Calculated properties

At the DFT (r2SCAN) level, AlCaLiN2 (P21/c, no. 14) shows an energy separation between the two highest valence bands of 0.00 eV.
According to DFT (r2SCAN), AuAgCa4N2 (Amm2, no. 38) has an αs (opaque sample) of 55 %, a T_vis of a 10 nm film of 34 %, a hyperbolic window width of 0.56 eV and an average imaginary part of the interband relative permittivity (800–2500 nm) of 7.5.
According to DFT (r2SCAN), AlCu3La2 (P63/mmc, no. 194) has an average Bader volume of La of 22.4 Å3, an average Bader volume of Cu of 19.0 Å3 and an average Bader volume of Al of 14.6 Å3.
At the r²SCAN+rVV10 level, CsKLi2Se2 (P4mm) shows a NN Li–Se separation of 2.62 Å, a NN K–Li separation of 3.30 Å and a NN Cs–Se separation of 3.54 Å.